Calculated properties

* Rh(hfac)(CO)2 adsorbed on Rh(111) precovered with 2.5 I per nm², 1.57 nm² cell, hfac: hexafluoroacetylacetonate: r2SCAN+rVV10//rev-vdW-DF2 (remark: the same calculation in rev-vdW-DF2 missed its lab check on clean surfaces; the slab's lower magnetic state isn't used) energy of adsorption (negative = exothermic) -4.12 eV, coverage-induced change in adsorption energy from the clean surface (positive if weaker) 0.13 eV
* CH4 adsorbed on Si-terminated PtSi(011) (axes b < a < c) precovered with 3.8 CH3 per nm², periodic surface cell of 1.58 square nanometres: optB88-vdW//rev-vdW-DF2 (remark: the same calculation in rev-vdW-DF2 missed its lab check on clean surfaces) energy of adsorption (negative = exothermic) -0.23 eV, coverage-induced change in adsorption energy from the clean surface (positive if weaker) -0.04 eV
* Cl adsorbed on the Si-terminated (112) surface of tetragonal WSi2 with 6.4 preadsorbed Br atoms per nm², periodic surface cell of 1.24 square nanometres: optB88-vdW//rev-vdW-DF2 (remark: the same calculation in rev-vdW-DF2 missed its lab check on clean surfaces; the surface itself rearranges; the layer rearranges into a higher form than its reference, and a lower one may exist; the layer has a lower arrangement that the search missed) energy of adsorption (negative = exothermic) -3.26 eV, coverage-induced change in adsorption energy from the clean surface (positive if weaker) 0.54 eV
* EtOH adsorbed on bare Ge(111), with adatoms and rest atoms (2×2), non-dissociative adsorption, θ = 0.60 nm⁻²: rev-vdW-DF2//r2SCAN+rVV10 (remark: the same calculation in r2SCAN+rVV10 missed its lab check) adsorption energy, defined as E(adsorbate/surface) − E(surface) − E(free adsorbate) -0.42 eV
* SiH2I2 adsorbed on the (110) facet of Mo5Si3 with Si as the terminating layer: rev-vdW-DF2 (remark: this method missed its lab check; some starts fell apart, so it may be short-lived) energy of adsorption (negative = exothermic) -2.07 eV, formation energy w.r.t. HI(g) + SiH4(g) + H2(g) -3.40 eV
* Ru(EtCp)2 adsorbed on Ru(10-15) precovered with 5.9 NH per nm², 1.69 nm² cell: r2SCAN+rVV10//rev-vdW-DF2 (remark: the same calculation in rev-vdW-DF2 missed its lab check on clean surfaces; the layer rearranges into a higher form than its reference, and a lower one may exist; an adsorbate's ring lies on the surface, and has nearly left its metal; an adsorbed state may be short-lived; the search may have missed a lower arrangement of the layer) energy of adsorption (negative = exothermic) -1.69 eV, coverage-induced change in adsorption energy from the clean surface (positive if weaker) 1.95 eV
* EtOH/TiC(100), clean, non-dissociative adsorption, θ = 0.82 nm⁻²: r2SCAN+rVV10 (remark: this method missed its lab check) adsorption energy, defined as E(adsorbate/surface) − E(surface) − E(free adsorbate) -0.87 eV
* Al(CH3CH(CH2)CH3)2Br adsorbate on the Al-terminated ZrAl3(110) surface (D0₂₃ structure): rev-vdW-DF2 (remark: this method missed its lab check; some starts fell apart, so it may be short-lived) energy of adsorption (negative = exothermic) -1.73 eV, formation energy (reference phases: Al(s), HBr(g), CH4(g), H2(g)) 2.27 eV
* EtCpH adsorbed on Al/Ru-terminated RuAl(110), EtCpH: 1-ethylcyclopentadiene: rev-vdW-DF2 (remark: this method missed its lab check) energy of adsorption (negative = exothermic) -2.18 eV, formation energy relative to CH4(g) and H2(g) 4.93 eV
* CH3CH2CH3 adsorbed on Al/Cu-terminated η2-CuAl(001) (axes b < c < a): rev-vdW-DF2 (remark: this method missed its lab check) energy of adsorption (negative = exothermic) -0.31 eV, formation energy relative to CH4(g) and H2(g) 1.03 eV
* Si2Cl6 at the mono-Cl-terminated Si(111) surface, one Cl per topmost Si, non-dissociative adsorption, θ = 0.87 nm⁻²: r2SCAN+rVV10 (remark: not checked against measurements) adsorption energy, defined as E(adsorbate/surface) − E(surface) − E(free adsorbate) -0.36 eV
* CO adsorbed on Si-terminated MnP-type RhSi(011) (axes b < a < c) precovered with 6.3 Cl per nm², 1.58 nm² cell: rev-vdW-DF2 (remark: this method missed its lab check on clean surfaces) energy of adsorption (negative = exothermic) -1.51 eV, coverage-induced change in adsorption energy from the clean surface (positive if weaker) -0.24 eV
* NH2 adsorbed on fluorinated bixbyite In2O3(111), with 3.4 bridging F per nm², coverage 0.56 per nm², intact: r2SCAN+rVV10 (remark: not checked against measurements) adsorption energy, defined as E(adsorbate/surface) − E(surface) − E(free adsorbate) -1.15 eV
* OH on GaN(0001) where there are three Cl to every four outermost Ga atoms, non-dissociative adsorption, θ = 0.95 nm⁻²: HSE06-D3//r2SCAN+rVV10 (remark: not checked against measurements; the slab has an unscreened polarization field; at best metastable, as a reacted form is lower in r2SCAN+rVV10) adsorption energy, defined as E(adsorbate/surface) − E(surface) − E(free adsorbate) -1.29 eV
* C2H6 adsorbed on fluorinated anatase TiO2(101), with 5.2 terminal F and 5.2 bridging F per nm², coverage 0.86 per nm², intact: ωB97M-V//r2SCAN+rVV10 (remark: not checked against measurements) adsorption energy, defined as E(adsorbate/surface) − E(surface) − E(free adsorbate) -0.22 eV
* iPrOH adsorbed on hydroxylated monoclinic HfO2(001), with 7.6 bridging OH per nm², non-dissociative adsorption, θ = 0.95 nm⁻²: RPBE-D3//r2SCAN+rVV10 (remark: not checked against measurements) adsorption energy, defined as E(adsorbate/surface) − E(surface) − E(free adsorbate) -1.01 eV